formula & symmetry & system & method & remark & result \\
\hline
tetragonal Zr₄Al & I4/m & - & r2SCAN+SOC & - & mean density of states in a window of roughly ±0.4 eV centred on E_F 1.090 states/eV per atom \\
tetragonal Ti₂WIn & P4/mmm & - & DFT (PBEsol) & - & direction-averaged ρλ 13.56 10⁻¹⁶ Ω m²; ρ_0λ within the basal plane 13.32 10⁻¹⁶ Ω m²; out-of-plane (c-axis) ρλ product 14.08 10⁻¹⁶ Ω m²; Poisson's ratio (Hill) 0.290; speed of sound (longitudinal, polycrystalline) 5.003 km/s; polycrystalline transverse sound velocity 2.722 km/s \\
monoclinic V₂W & C2/m & - & HSE06 hybrid DFT & - & volume per atom 14 Å³ per atom \\
trigonal Ga₅InN₆ & P3m1 & - & DFT (PBEsol) & - & volume per atom 12 Å³ per atom \\
cubic TiAu₃ & Pm3̄m & - & DFT (PBEsol) & - & volume per atom 17 Å³ per atom \\
monoclinic CsAgCdO₂ & C2/m & - & r2SCAN meta-GGA & - & directionally averaged hole effective mass (harmonic mean) 1.532 m₀ \\
monoclinic LaSAt & C2/m & - & SCAN+rVV10 & - & volume per atom 36 Å³ per atom \\
tetragonal GaAl₂As₂Sb & I4̄m2 & - & DFT (PBEsol) & - & minimum optical phonon frequency ω_min at the Γ point (imaginary modes negative) 63.92 cm-1 \\
trigonal YHf₂N₃ & P3̄m1 & - & AM05 & - & mean density of states in a window of roughly ±0.2 eV centred on E_F 0.250 states/eV per atom \\
rhombohedral In₃AlP₂As₂ & R3m & same cell size and shape as Ga₃AlP₂As₂ & r2SCAN meta-GGA & - & calculated E_g (direct) 1.911 eV \\
rhombohedral As₂SSe₂ & R3̄m & - & rVV10 & without LO-TO splitting & highest Γ-point phonon frequency 246 cm-1 \\
BaCaOTe & P63mc & - & DFT (PBEsol) & - & conduction-band effective mass 0.34 m₀ \\
cubic Ba₂TiPdO₆ & Fm3̄m & - & HSE06 hybrid DFT & - & calculated E_g 2.1 eV \\
tetragonal Ba₂ScLiO₄ & P4/mmm & - & DFT (PBEsol) & - & static relative permittivity 26 \\
CdBe7S5Se3 & P3m1 & - & r2SCAN meta-GGA & - & unit-cell edge length a 3.590 Å; lattice parameter c 23.87 Å; ρ_calc 3.569 g cm⁻³; mean nearest-neighbor separation 2.160 Å; shortest Be–neighbor distance in the first coordination shell 2.083 Å; maximum first-shell bond length around beryllium 2.227 Å \\
rhombohedral CsKGaInCl₆ & R3 & - & r2SCAN meta-GGA & - & minimum optical phonon frequency ω_min at the Γ point (imaginary modes negative) 40.15 cm-1; mean clamped-ion dielectric constant 3.534; polarization-averaged long-wavelength refractive index 1.880 \\
tetragonal BeHg₃Te₄ & P4̄m2 & - & N12-SX & - & calculated E_g 0.5 eV \\
Ta5Mo2 & R-3m & - & r2SCAN meta-GGA & - & mean density of states in a window of roughly ±0.2 eV centred on E_F 0.937 states/eV per atom \\
tetragonal ZrIr₂Ga & I4/mmm & same cell size and shape as TiIr₂Ga & r2SCAN meta-GGA & - & bulk resistivity at room temperature 10 μΩ-cm \\
tetragonal ScTiCu₄Al₂ & P4/mmm & - & r2SCAN+rVV10 & - & volume per atom 14 Å³ per atom \\
trigonal ZrSnS₃Se & P3m1 & - & rev-vdW-DF2 & - & calculated E_g (direct) 1.056 eV \\
NaLiClI & Cc & - & r2SCAN+D3(BJ) & doubtful: it includes the strain energy of another functional's geometry & E_f -1.8 eV per atom \\
trigonal ordered InP₀.₈₇₅As₀.₁₂₅ & P3m1 & - & DFT (PBEsol) & - & volume per atom 26 Å³ per atom \\
tetragonal Bi₂VSbO₈ & I4̄ & P = 20 GPa & HSE06 hybrid DFT & - & volume per atom 12 Å³ per atom \\